## CaLaAgTeSe2 [Cmcm]
r2SCAN+rVV10 results
VBM-referenced center of mass of the occupied Te 5s partial DOS: -10.71 eV
n(Te 5p) per atom summed over filled states: 4.9
VBM-referenced center of mass of the occupied Te 5p partial DOS: -2.11 eV
n(Se 4p) per atom summed over filled states: 4.9
VBM-referenced center of mass of the occupied Se 4p partial DOS: -2.28 eV

## Ga2Ca3As4 [Pnnm, no. 58]
r2SCAN results
VBM-referenced center of mass of the occupied As 4p partial DOS: -2.29 eV